DFT results

Formula & System & Functional & Remark & Result \\
\hline
Zn(C$_{2}$H$_{5}$)$_{2}$ adsorbed on Rh(111) precovered with 1.3 hfac per nm² & 1.57 nm² cell, hfac: hexafluoroacetylacetonate & r2SCAN+rVV10//rev-vdW-DF2 & the same calculation in rev-vdW-DF2 missed its lab check on clean surfaces; an adsorbed state may be short-lived; it may split as it lands; the slab's lower magnetic state isn't used & adsorption energy (negative if bound) -1.44 eV \\
atomic I adsorbed on Ni/Si-terminated NiSi(111) precovered with 0.6 iPr-dad per nm² & 1.54 nm² cell, iPr-dad: 1,4-diisopropyl-1,4-diazabutadiene & optB88-vdW//rev-vdW-DF2 & the same calculation in rev-vdW-DF2 missed its lab check on clean surfaces & adsorption energy (negative if bound) -2.91 eV \\
CH$_{3}$CH$_{2}$I adsorbed on the (111) face of iridium with an existing adlayer of 1.9 EtCp/nm² & 1.61 nm² cell & rev-vdW-DF2 & this method missed its lab check on clean surfaces & adsorption energy (negative if bound) -0.93 eV \\
Mo((CH3)3CN)2Cl2 adsorbed on Mo(110) precovered with 9.1 O per nm² & 1.75 nm² cell & RPBE//rev-vdW-DF2 & the same calculation in rev-vdW-DF2 missed its lab check on clean surfaces; an adsorbed state may be short-lived; it may split as it lands & adsorption energy (negative if bound) -0.43 eV; change in adsorption energy from the clean surface (positive if weaker) 1.89 eV \\
H-precovered Ru(0001) (10.1 H per nm²) with adsorbed Ru(CH$_{2}$CHCHCH$_{2}$)(CO)$_{3}$ & 1.59 nm² cell & RPBE//rev-vdW-DF2 & the same calculation in rev-vdW-DF2 missed its lab check on clean surfaces; a ligand is bound by another atom than usual; the search may have missed a lower arrangement of the layer & adsorption energy (negative if bound) -0.80 eV; change in adsorption energy from the clean surface (positive if weaker) 0.81 eV \\
hexafluorobutadiene adsorbed on fluorinated rutile TiO2(110), with 5.2 terminal F and 5.2 bridging F per nm² & coverage 0.87 per nm², intact & HSE06-D3//r2SCAN+rVV10 & not checked against measurements; the program warned about an electronic state; the gap nearly closes, so it's sensitive to the cell and method; depends on the slab's thickness; the surface is metastable, as it has a lower form & adsorption energy (negative if bound) -0.28 eV \\
Al(CH3)3 adsorbed on Al-terminated θ-CuAl2(001) precovered with 2.2 Me-amd per nm² & 1.83 nm² cell, Me-amd: N,N'-dimethylacetamidinate & optB88-vdW//rev-vdW-DF2 & the same calculation in rev-vdW-DF2 missed its lab check on clean surfaces; the layer has a lower arrangement that the search missed & adsorption energy (negative if bound) -1.32 eV \\
WO$_{2}$Cl* on Si-terminated tetragonal WSi$_{2}$(112) with O* preadsorbed at 12.9 nm⁻² & 1.24 nm² cell & r2SCAN+rVV10//rev-vdW-DF2 & the same calculation in rev-vdW-DF2 missed its lab check on clean surfaces; the surface itself rearranges; the layer rearranges into a higher form than its reference, and a lower one may exist; may include a further rebuilding of the surface & adsorption energy (negative if bound) -4.02 eV; change in adsorption energy from the clean surface (positive if weaker) 1.22 eV \\
Si$_{2}$Cl$_{6}$ adsorbate on CoSi$_{2}$(111) (Si termination) precovered with diisopropyl-diazabutadiene at 0.7 nm⁻² & 1.49 nm² cell, iPr-dad: 1,4-diisopropyl-1,4-diazabutadiene & rev-vdW-DF2 & this method missed its lab check on clean surfaces & adsorption energy (negative if bound) -0.70 eV \\
GeH$_{4}$ on bare wurtzite-structured ZnO(10$\bar{1}$0) & coverage 0.75 per nm², intact & rev-vdW-DF2//r2SCAN+rVV10 & not checked against measurements; at best metastable, as a reacted form is lower in r2SCAN+rVV10 & adsorption energy (negative if bound) -0.43 eV \\